Calculated properties

Formula  Space group  Case  Theory  Remark  Result  measured
Pd₂LaAsP  I4mm  -  vdW-DF-cx  -  density of states N(E) averaged over approximately EF ± 0.4 eV 0.333 states/eV per atom; ΔE_mix vs. I4/mmm LaPd₂As₂ and I4/mmm LaPd₂P₂ 0.898 meV/atom  -
intermetallic VMn₂Al  Fm3̄m  -  DFT-r2SCAN  doubtful  density of states N(E) averaged over approximately EF ± 0.4 eV 0.432 states/eV per atom; spin polarization ratio near the Fermi energy 14.92 %; max. atomic spin moment ms 3.326 μ_B  ordered moment = 1.5 μB (L21, for Mn, 298 K, neutron powder diffraction)
NbSe₂ (niobium selenide)  -  P substitutional on Se in a sheet, 12.5% P-doped, at an in-plane biaxial strain of +0.5%  WC  -  density of states N(E) averaged over approximately EF ± 0.4 eV 0.485 states/eV per atom  -
B1 NdS  -  neutral S vacancy, 32-atom simulation cell  DFT-PBEsol  -  density of states N(E) averaged over approximately EF ± 0.4 eV 3.117 states/eV per atom; spin polarization ratio near the Fermi energy 88.19 %; total magnetization of the cell 59.75 μ_B; max. atomic spin moment ms 3.392 μ_B  -
Sn3SiGe4  P3m1  -  DFT-PBEsol  -  density of states N(E) averaged over approximately EF ± 0.4 eV 0.098 states/eV per atom  -
C15 CaPt2  Fd-3m  neutral Ca vacancy, 24-atom cell  DFT-PBEsol  -  density of states N(E) averaged over approximately EF ± 0.4 eV 0.543 states/eV per atom  -
HfGe2  Cmcm  -  TPSS  -  density of states N(E) averaged over approximately EF ± 0.4 eV 0.284 states/eV per atom  -
Hf2Ti3MoN6  Cm  -  DFT-PBEsol  -  density of states N(E) averaged over approximately EF ± 0.4 eV 0.409 states/eV per atom  -
GaIn₂SeS₃  P3m1  -  r2SCAN+D3(BJ)  -  density of states N(E) averaged over approximately EF ± 0.4 eV 0.374 states/eV per atom  -
CsCl-type TlMg  -  Sn substitutional on Tl, with 6.25% tin  PBE+D3  -  density of states N(E) averaged over approximately EF ± 0.4 eV 0.402 states/eV per atom  -
W3MoTe8  Pm  -  PBE+D3(BJ)  -  density of states N(E) averaged over approximately EF ± 0.4 eV 0.307 states/eV per atom  -
D03 CoFe₃  -  -  DFT-PBEsol  -  density of states N(E) averaged over approximately EF ± 0.4 eV 0.736 states/eV per atom; spin polarization ratio near the Fermi energy -1.11 %; max. atomic spin moment ms 2.534 μ_B; alloy formation energy referenced to the Im3̄m phases of iron and cobalt -44.11 meV/atom  -